triclinic Rb$_{2}$PbHgI$_{6}$ (rubidium lead mercury iodide) [P1]; r²SCAN+rVV10; EFG tensor eigenvalue V$_{zz}$ for Hg 9.77 ×10²¹ V/m²; η of the EFG at Hg 0.66; Hg quadrupolar coupling constant C$_{Q}$ (absolute value) 91.4 MHz; frequency of the uppermost Hg NQR line 48.9 MHz
monoclinic La-Au-Zn compound La$_{2}$Au$_{2}$Zn$_{3}$ [C2/m]; r2SCAN; EFG tensor eigenvalue V$_{zz}$ for Au -16.3 ×10²¹ V/m²; η of the EFG at Au 0.72; Au quadrupolar coupling constant C$_{Q}$ (absolute value) 216 MHz; frequency of the uppermost Au NQR line 117 MHz
CsOsO3N [Pnma]; r2SCAN; EFG tensor eigenvalue V$_{zz}$ for Os 6.93 ×10²¹ V/m²; η of the EFG at Os 0.38
YNi4Pt [Cmmm]; r2SCAN; EFG tensor eigenvalue V$_{zz}$ for Pt -26.6 ×10²¹ V/m²; η of the EFG at Pt 0.68